Within B3LYP-D4/C-PCM, the intermediate in the aqueous cleavage of the Ge-Ge bond of Ge(OH)-Ge at a corner of a ten-atom cage cut from germanium and capped with H, as on a (111) face (a cluster model of germanium) by F⁻ (3 further explicit waters, etchant at 1 mol/L, direct path with no adduct; at this point: with the bond broken and a new group on the center) is found to have a Ge-Ge distance (bond to the leaving group) of 4.045 Å, a Ge-F distance (new bond) of 1.851 Å and an angle between the new bond and the bond to the leaving group of 177 degrees. Within B3LYP-D4/C-PCM, the second transition state in the aqueous cleavage of the Ge-Ge bond of GeH(GeH3)(OH)-GeH3 (a cluster model of germanium) by water (helped by NH3) (3 further explicit waters, etchant at 1 mol/L, associative path; at this point: Ge-Ge breaks) is found to have a Ge-Ge distance (bond to the leaving group) of 3.185 Å and a magnitude of the imaginary frequency of 53 cm-1. Within B3LYP-D4/C-PCM, the transition state in the aqueous oxidation of the Ge-Ge bond of Ge(GeH3)(SiH3)(OH)-GeH3 (a cluster model of SiGe) by peracetic acid (3 further explicit waters, etchant at 1 mol/L, one-step oxidation; at this point: 2 Ge-O bonds form, Ge-Ge breaks, O-O breaks and H transfer) is found to have a Ge-Ge distance (bond to the leaving group) of 2.549 Å, a magnitude of the imaginary frequency of 483 cm-1, a Ge-O distance (forming bond) of 2.129 Å and an angle between the forming bond and the bond to the leaving group of 63 degrees. Within B3LYP-D4/C-PCM, the third transition state in the aqueous cleavage of the Ge-Ge bond of Ge(OH)2F-GeH3 (a cluster model of germanium) by HF (3 further explicit waters, etchant at 1 mol/L, associative path; at this point: 2 H transfers) is found to have a Ge-Ge distance (bond to the leaving group) of 4.242 Å and a magnitude of the imaginary frequency of 720 cm-1.